Within PW91, Co₅Cu₃ in #187 is found to have a density of states within about 0.2 eV of the Fermi energy of 0.800 states/eV per atom, a spin polarisation near the Fermi level of -60.43 % and a maximum atom-resolved spin moment of 1.653 Bohr magnetons.
Ti₂CN in #166 (+2% (0001) biaxial strain) was studied in WC, where its density of states within about 0.2 eV of the Fermi energy equals 0.338 states/eV per atom and its average vF equals 5.767 10⁵ m/s.
Within RPBE, rubidium hexabromoantimonate(IV) in #225 is found to have a density of states within about 0.2 eV of the Fermi energy of 0.332 states/eV per atom.
CdSiCSe in #156 (in the CdSiCS lattice) was studied in GGA-PBEsol, where its density of states within about 0.2 eV of the Fermi energy equals 0.330 states/eV per atom and its average vF equals 3.688 10⁵ m/s.
Within LAK, NiW2 in Fm-3m is found to have a density of states within about 0.2 eV of the Fermi energy of 1.221 states/eV per atom and an average vF of 3.813 10⁵ m/s.
Within GGA-PBEsol, TaNbW₂C₂N₂ in #25 (+1.5% (001) biaxial strain) is found to have a density of states within about 0.2 eV of the Fermi energy of 0.117 states/eV per atom, a strain energy Es of 11.79 meV per atom and a ⟨σ∥⟩ (tension positive) of 11.99 GPa.
Ti₄CN in #119 (-1% (001) biaxial strain) was studied in GGA-PBEsol, where its density of states within about 0.2 eV of the Fermi energy equals 0.503 states/eV per atom, its strain energy Es equals 3.881 meV per atom and its ⟨σ∥⟩ (tension positive) equals -4.911 GPa.
Within WC, FeB-type zirconium monogermanide is found to have a density of states within about 0.2 eV of the Fermi energy of 0.229 states/eV per atom.
PtNiCu₂Al₄ in #25 (under +2.25% shear between [001] and [010]) was studied in BLYP, where its density of states within about 0.2 eV of the Fermi energy equals 0.247 states/eV per atom.
La₄Se₃S in #221 (in the Lu₄Se₃S lattice) was studied in rev-vdW-DF2, where its density of states within about 0.2 eV of the Fermi energy equals 0.374 states/eV per atom.
CoAg in P3m1 (no spin) was studied in GGA-PBEsol, where its density of states within about 0.2 eV of the Fermi energy equals 1.895 states/eV per atom, its average vF equals 1.624 10⁵ m/s and its energy difference ΔE relative to the calculation started from ferromagnetic (FM) order equals 291.0 meV per Co atom.
Within GGA-PBE, HfTiGeSi₃ in #5 (-2.4% biaxial (010) strain at constant perpendicular cell length) is found to have a density of states within about 0.2 eV of the Fermi energy of 0.331 states/eV per atom, a strain energy Es of 24.53 meV per atom and a ⟨σ∥⟩ (tension positive) of -10.91 GPa.
Within GGA-PBEsol, Sr₂PbNbO₆ in #225 is found to have a density of states within about 0.2 eV of the Fermi energy of 0.184 states/eV per atom.
Within GGA-PBEsol, CaZn₂PSb in #47 (remark: doubtful) is found to have a density of states within about 0.2 eV of the Fermi energy of 0.200 states/eV per atom.
Within r²SCAN, Ta₂Nb₂C₃Si in #160 (-0.75% [0001] uniaxial strain) is found to have a density of states within about 0.2 eV of the Fermi energy of 0.515 states/eV per atom.
Within GGA-PBEsol, Co3Au3Sb2 in P4mm is found to have a density of states within about 0.2 eV of the Fermi energy of 0.979 states/eV per atom, a spin polarisation near the Fermi level of -48.66 % and a maximum atom-resolved spin moment of 1.525 Bohr magnetons.
Fe₇Co in #12 (+3% [001] uniaxial strain) was studied in GGA-PBE, where its density of states within about 0.2 eV of the Fermi energy equals 0.759 states/eV per atom, its spin polarisation near the Fermi level equals 20.02 %, its maximum atom-resolved spin moment equals 2.486 Bohr magnetons, its strain energy Es equals 6.463 meV per atom and its uniaxial stress (+ tensile, − compressive) equals 6.045 GPa.
TiMoN in I-4m2 (+0.8% biaxial strain in the (001) plane) was studied in r²SCAN, where its density of states within about 0.2 eV of the Fermi energy equals 0.492 states/eV per atom, its strain energy Es equals 2.050 meV per atom and its ⟨σ∥⟩ (tension positive) equals 3.345 GPa.
Within LDA, Cd₂PF in #166 (10 GPa) (remark: doubtful) is found to have a density of states within about 0.2 eV of the Fermi energy of 0.041 states/eV per atom.
Within LDA, MnCoAgSn in #216 is found to have a density of states within about 0.2 eV of the Fermi energy of 0.810 states/eV per atom, an average vF of 3.490 10⁵ m/s, a spin polarisation near the Fermi level of -29.72 %, an elastic tensor component C11 of 151.3 GPa, an elastic tensor component C12 of 155.5 GPa and an elastic tensor component C44 of 48.15 GPa.
Within LAK, Fe₃PtPd₂ in #123 is found to have a density of states within about 0.2 eV of the Fermi energy of 0.592 states/eV per atom, a spin polarisation near the Fermi level of -62.85 % and a maximum atom-resolved spin moment of 3.358 Bohr magnetons.
PtPdSi₄ in #166 (under +4.5% shear between [11̄00] and [0001]) was studied in RPBE, where its density of states within about 0.2 eV of the Fermi energy equals 0.425 states/eV per atom.
Within GGA-PBE, tellurium in #221 (+1.5% biaxial (110) strain at constant perpendicular cell length) is found to have a density of states within about 0.2 eV of the Fermi energy of 0.611 states/eV per atom, a strain energy Es of 5.275 meV per atom and a ⟨σ∥⟩ (tension positive) of 1.548 GPa.
A 2D sheet of Ca₂FeO₃Cl was studied in r²SCAN, where its density of states within about 0.2 eV of the Fermi energy equals 0.103 states/eV per atom, its spin polarisation near the Fermi level equals -37.37 % and its maximum atom-resolved spin moment equals 3.911 Bohr magnetons.